Simulation summary

| Formula | Space group | System | Functional | Remark | Result |
|---|---|---|---|---|---|
| Ga4La3Cl | I4/mcm, #140 | after r2SCAN structural relaxation | hybrid DFT (HSE06) | - | (ρ₀λ)_a, constant mean free path 41.9 ×10⁻¹⁶ Ω m²; (ρ₀λ)_c, constant mean free path 27.9 ×10⁻¹⁶ Ω m²; ρ×λ figure of merit (constant mean free path, from the isotropic average of the conductivity tensor) 35.9 ×10⁻¹⁶ Ω m² |
| initially bare amorphous InGaZnO4, after replacing 3.4 O per nm² by S | - | reaction O(surface) + 1/2 S2(g) → S(surface) + 1/2 O2(g), 1.16 nm² cell | rev-vdW-DF2//r2SCAN+rVV10 | not checked against measurements; one patch of a glass that a learned potential made | cumulative average reaction energy up to this coverage, starting from zero 0.49 eV |
| amorphous In-Zn oxide (In:Zn = 5:1) | - | In atom (neighbours O at 2.10, 2.12, 2.22, 2.23, 2.31 and 2.46 Å; nearest metal Zn at 3.14 Å; 4.61 Å from the defect) at interstitial H (charge 0; as H on metal; nearest metals Zn at 1.9 Å, Zn at 2.8 Å, Zn at 3.0 Å, In at 3.0 Å and In at 3.1 Å) | HSE06 on r2SCAN geometries | a learned potential made the glass; this form is never the stable one in HSE06 | atomic s spin population ρs in the PAW sphere 0.001 electrons; on-site p spin magnetisation within the PAW radius 0.003 electrons; d-orbital spin population in the atom's PAW sphere 0.002 electrons |
| GaN (gallium nitride) | - | Ni_i defect, isotropic average, defect density 1e20 cm-3, +2 charge state, 2 unpaired spins, electron-phonon scattering not included | HSE06 (partly with r2SCAN force constants) + T-matrix and Boltzmann transport | the same calculation in r2SCAN missed its lab check on dopants that give free carriers; the defect's scattering is probably a little low; leaves out scattering by the defect's spin or reorientation | LTC at 300 K with the defect modelled as massless and altering only the interatomic force constants 131 W m⁻¹ K⁻¹ |
| neutral Be atom interacting with a neutral Cu atom in vacuum | - | lowest electronic state found, relative to the separated-atom limit | scalar-relativistic ωB97M-V | not checked against measurements | interaction potential at an internuclear distance of 0.8 Å 48.32 eV; interaction potential at an internuclear distance of 0.9 Å 29.39 eV; interaction potential at an internuclear distance of 1 Å 18.38 eV; interaction potential at an internuclear distance of 1.1 Å 11.67 eV; interaction potential at an internuclear distance of 1.2 Å 7.339 eV; interaction potential at an internuclear distance of 1.3 Å 4.420 eV |
| transition state 1 in the aqueous-phase Si–N scission of the SiCN model cluster Si(NH2)3-NHCH3 by H3PO4 | - | 3 further explicit waters, etchant at 1 mol/L, associative path; at this point: Si-O forms and H transfer | B3LYP-D4/C-PCM | - | interatomic distance r(Si-N) for the bond to the departing group 1.886 Å; magnitude of the imaginary frequency ν‡ 36 cm-1; forming Si–O bond distance 2.681 Å; ∠(incoming group···central atom–leaving group) 170 deg |
| gaseous SnH2(NMe3) | - | name: dihydrido(trimethylamine)tin | CCSD(T)//ωB97X-D3(BJ) | not checked against measurements | VIE 7.51 eV; adiabatic ionization energy 7.03 eV; EA_ad (anion is a loosely bound fragment complex) 0.27 eV; E(neutral) − E(anion) at the optimised anion geometry (weakly bound fragments) 1.32 eV |
| gaseous Ta(NEt2)2⁺ | - | singlet, rearranged, cation of: bis(diethylamido)tantalum | ωB97X-D3(BJ) | a ground state's spin is unsure | minimum internuclear distance r_min(Ta–N) 1.921 Å |
| AlH(CH3)2Cl adsorbed on Al-terminated Al3Ti(110) | - | - | RPBE//rev-vdW-DF2 | the same calculation in rev-vdW-DF2 missed its lab check | formation energy referenced to solid Al and gas-phase CH4, HCl and H2 -0.07 eV |
| acid-hydrolytic rupture of the Si–N linkage of SiF3-NHSiH3 (a molecular model of silicon nitride) by H3O⁺ in aqueous media | - | extra explicit waters: 3, etchant: 1 M, mechanism: associative | PBE0-D3(BJ)/SMD//B3LYP-D4 | this method missed its lab check; no saddle was found, so a constrained structure stands in for it; probably too high, as the hydronium must stay beside the bond | Gibbs free energy of TS3 (Si-N bond cleavage) relative to the separated reactants at 25 °C 28.4 kJ/mol |
| a stack of monoclinic ZrO2(010) between TiN(001) electrodes | - | interface 1 | LAK | one small model of the interface; the same calculation in HSE06 failed its lab check | electron Schottky barrier height at the metal/oxide interface 0.39 eV |
| chlorinated monoclinic HfO2(-111), with 9.2 Cl per nm² | - | reaction Hf(HCOO)4* → Hf vacancy + Hf(HCOO)4(g) at a top Hf atom (originally bonded to 4 O and 3 Cl), 1.31 nm² cell | r2SCAN+rVV10 | not checked against measurements; includes the strain of a crowded layer; may include a rearrangement of the surface | energy change on desorption of the etch product 4.19 eV |
| hydrogen-covered silicon (001) 2×1 surface | - | reaction SiHCl3(g) + H* → SiHCl2* + HCl(g) (exchange with a surface group; the two bonds swap partners) at a surface Ge atom next to Ge, slab model with a 2.36 nm² lateral cell | ωB97M-V//r2SCAN+rVV10 with a CCSD(T) cluster correction | not checked against measurements | activation barrier from the adsorbed state 2.05 eV; ΔE‡ measured from the infinitely separated reactants 1.67 eV; reverse barrier height with respect to the products in their adsorbed state 1.47 eV; overall energy barrier including desorption (largest rise from any state to a later one) 2.05 eV |
| bimolecular surface reaction of WCl5 and BH2 adsorbates to WCl4 and BH2Cl adsorbates on the (110) face of tungsten | - | - | RPBE//rev-vdW-DF2 | only an estimate, as no saddle converged | ΔE‡ from the separately adsorbed reactants 0.02 eV |
| In-Ga-Zn oxide (amorphous, 1:1:2 metal atomic ratio) | - | In atom (bonded to 6 O; 3.77 Å from the defect) at interstitial H (charge -1; as a hydroxyl; nearest metals Zn at 2.4 Å, Zn at 2.5 Å, Zn at 2.6 Å, In at 2.8 Å and Zn at 3.1 Å) | HSE06 on r2SCAN geometries | such values missed their lab check, which had only other elements; a learned potential made the glass; it may ionize in a larger cell; metals trap two of the electrons, and in HSE06 such forms are almost never as stable as charge +1 | QCC C_Q for In-115 184 MHz |
| oxygen vacancy near the a-HfO2/a-InGaZnO4 interface | - | interface 1, depth 0.7 Å into a-InGaZnO4, CN(Hf) = 1, CN(In) = 1, CN(Zn) = 1 | hybrid DFT (HSE06) | one site in one model; this method missed its lab check | isotropic In-115 hyperfine coupling constant of the atom with the largest spin density, charge state +1 3367.6 MHz |